{"formula": "Rb2AgCoCl6", "sg": "Fm-3m", "case": "neutral Ag vacancy defect, 40-atom cell, from the pure elements", "xc": "DFT (PBEsol)", "remark": "doubtful", "formation energy [eV]": 0.47}
{"formula": "CoNiInSb", "sg": "Pmma", "case": "neutral In vacancy defect, 32-atom cell, from the pure elements", "xc": "r2SCAN meta-GGA", "formation energy [eV]": 2.26}
{"formula": "SrHfV2O8", "sg": "P-1", "case": "neutral O vacancy defect (site 2 of 3), 36-atom cell, from the pure elements", "xc": "MS0", "remark": "doubtful: it includes the strain energy of another functional's geometry", "formation energy [eV]": 4.74}
{"formula": "La4Sn3", "sg": "I-43d", "case": "neutral Sn vacancy defect, 28-atom cell, Sn-rich", "xc": "PET-OMAD-S (machine-learned potential)", "formation energy [eV]": 1.99}
{"formula": "Ge8SSe3Te4", "sg": "Pm", "case": "neutral S-on-Ge antisite (site 4 of 8), 32-atom cell, from the pure elements", "xc": "r2SCAN+rVV10", "formation energy [eV]": 0.78}
{"formula": "MoNi2Si2", "sg": "P4/mbm", "case": "neutral Si-on-Mo antisite, 30-atom cell, from the pure elements", "xc": "DFT (PBEsol)", "formation energy [eV]": 1.89}
{"formula": "Hg3Zn4S7", "sg": "I-4m2", "case": "neutral Hg-on-Zn antisite (site 2 of 2), 28-atom cell, from the pure elements", "xc": "r2SCAN meta-GGA", "formation energy [eV]": 1.59}
{"formula": "ScHfPt", "sg": "Pnma", "case": "neutral Sc-on-Pt antisite, 24-atom cell, from the pure elements", "xc": "HSE06 hybrid DFT", "remark": "doubtful: it includes the strain energy of another functional's geometry", "formation energy [eV]": 5.70}
{"formula": "Cu5AsSe6", "sg": "C2/m", "case": "neutral Se vacancy (site 2 of 2), 36-atom cell, from the pure elements", "xc": "r2SCAN meta-GGA", "formation energy [eV]": 0.87}
{"formula": "ordered Ta0.5Nb0.5W7", "sg": "Cmmm", "case": "neutral Ta-on-W antisite (site 4 of 6), 32-atom cell, from the pure elements", "xc": "r2SCAN+SOC", "remark": "doubtful: it includes the strain energy of another functional's geometry", "formation energy [eV]": -0.37}
{"formula": "ordered In0.5Al0.5Sb", "sg": "Pm", "case": "neutral Al self-interstitial, 48-atom cell, from the pure elements", "xc": "DFT-LDA", "remark": "doubtful", "formation energy [eV]": 1.89}
{"formula": "Fe3Co4Pt", "sg": "I4/mmm", "case": "neutral Co-on-Fe antisite (14-fold site), 32-atom cell, from the pure elements", "xc": "HSE06 hybrid DFT", "remark": "doubtful: it includes the strain energy of another functional's geometry", "formation energy [eV]": 0.33}
{"formula": "K2BaTa3O9", "sg": "P-3m1", "case": "neutral Ba interstitial, 30-atom cell, from the pure elements", "xc": "DFT-LDA", "remark": "doubtful: it includes the strain energy of another functional's geometry", "formation energy [eV]": 2.83}
{"formula": "NbRhCo2", "sg": "P4/mmm", "case": "neutral Nb-on-Rh antisite, 32-atom cell, from the pure elements", "xc": "SOGGA", "remark": "doubtful: it includes the strain energy of another functional's geometry", "formation energy [eV]": 1.24}
{"formula": "Hf3VFe8", "sg": "R3m", "case": "neutral vanadium-on-Hf antisite (next to 12 Fe and 4 Hf), 36-atom cell, from the pure elements", "xc": "r2SCAN+rVV10", "remark": "doubtful: it includes the strain energy of another functional's geometry", "formation energy [eV]": 1.00}
{"formula": "HfPt8", "sg": "I4/mmm", "case": "neutral Pt vacancy defect (next to 2 Hf and 10 Pt), 27-atom cell, Pt-rich", "xc": "DFT (PBEsol)", "formation energy [eV]": 1.28}